Computed values

Q: What does BEEF-vdW on rescaled rev-vdW-DF2 geometries give for one tantalum atom incorporated on the molybdenum sublattice of tetragonal MoSi₂ at 5.0 Å below the silicon-terminated (112) face (remark: the same calculation in rev-vdW-DF2 missed its lab check on pure metals)?
A: The substitution energy of Ta for Mo relative to bulk Ta and bulk Mo is 0.56 eV.

Task: estimate the r2SCAN+rVV10 on rescaled rev-vdW-DF2 geometries result for one F atom replacing one Si atom 3.1 Å under the Si-terminated (111) face of TiSi₂ in the C54 structure (indexed with a < b < c) (remark: the same calculation in rev-vdW-DF2 missed its lab check on pure metals; the clean surface is partly reconstructed).
Answer: substitutional formation energy E_f (μ_F from gaseous HF minus 1/2 H₂, μ_Si from bulk solid Si) 1.34 eV and energy of the impurity at this site relative to the same kind of site 4.4 Å deep (negative means more stable here) -0.51 eV